DFT results

indium gallium zinc oxide in R3m, hafnium on the zinc site, ordered approximant, 1e20 defects/cc, each with charge +2, excl. free-carrier scattering, directional avg.
functional: r2SCAN + T-matrix and Boltzmann transport
remark: this method missed its lab check on dopants that give free carriers; the real, disordered material conducts heat much less well
lattice thermal conductivity at 300 K with defect scattering from the mass difference only: 19.5 W/(m K)

amorphous SiO2 film surface with an areal OH density of 4.1/nm², reaction O-H* + Mo(MeCp)(CO)2(NO) → O-Mo(CO)2(NO)* + MeCpH (Mo(MeCp)(CO)2(NO) = dicarbonyl(methylcyclopentadienyl)(nitrosyl)molybdenum), 10 Pa gas pressure, 1.45 nm² cell
functional: transition-state theory on rev-vdW-DF2//r2SCAN+rVV10
remark: this method missed its lab check on sticking probabilities; one patch of a glass that a learned potential made; the slab has a lower form
Arrhenius activation energy of the reaction from the adsorbed state at 250 °C: 1.80 eV
base-10 logarithm of the unimolecular rate constant from the adsorbed state in s⁻¹ at 250 °C: -3.1
lg(k_rev/s⁻¹), T = 250 °C: 3.7
log10 of the reactive sticking probability at 250 °C: -13.4